DFT results

According to PBEsol+D3(BJ), phenanthrene (C₁₄H₁₀) (P = 2 GPa) (remark: doubtful) has a CBM effective mass of 2.49 m_e.
At the PET-OMAD-S (machine-learned potential) level, Pb2CdSn3S6 in C2/m shows a Voigt–Reuss–Hill shear modulus of 20.47 GPa, an E_Hill of 53.94 GPa, a Hill-averaged Poisson ratio of 0.318, an aggregate compressional wave velocity VP of 3.504 km s⁻¹, a vt (polycrystal) of 1.812 km s⁻¹ and a Debye temperature from elastic constants of 209.8 K.
According to HSE06 hybrid DFT, RbAgF6 in R-3 has an enthalpy of formation of -1.26 eV atom⁻¹.
According to DFT (PBEsol), NaMgSb in P4/nmm (uniaxially strained by +2% along [110], zero transverse strain) (remark: doubtful) has an εs of 18.1.
According to r2SCAN meta-GGA, PtCu₅Al₄ in P3m1 (-3.6% (0001) biaxial strain) (remark: doubtful) has a mean density of states in a window of roughly ±0.2 eV centred on EF of 0.293 states/eV per atom.
At the SevenNet-0 (machine-learned potential) level, Nb₆AlGa in P4̄m2 shows a wavenumber of the lowest-lying optical phonon at the Brillouin zone centre (negative if imaginary) of 69.57 cm^-1.
According to r2SCAN+rVV10, zirconium disulfide (ZrS₂) in P6₃mc has a CBM effective mass of 0.71 m_e.
According to MS1, Ce₂GeCl₂ in P3̄m1 has a magnetic moment of 0.40 μB/atom.
According to DFT (PBEsol), PbHg₅S₂Te₄ in P3m1 has an enthalpy of formation of -0.10 eV atom⁻¹.
According to rev-vdW-DF2, TiMoSeTe₃ in P6̄m2 has a mean density of states in a window of roughly ±0.4 eV centred on EF of 0.505 states/eV per atom.
According to HSE06+D3, As₂SO₂ in C2 has a smallest first-neighbour distance of oxygen of 1.794 angstrom and a largest O–ligand distance in the first coordination shell of 1.806 angstrom.
According to r2SCAN meta-GGA, Ta₅CoSi₂ in P4̄m2 (lattice fixed to that of V₅CoSi₂) has a nearest-neighbor distance averaged over all atoms of 2.364 angstrom and an average distance from the Ta site to its 14 nearest neighbors of 2.681 angstrom.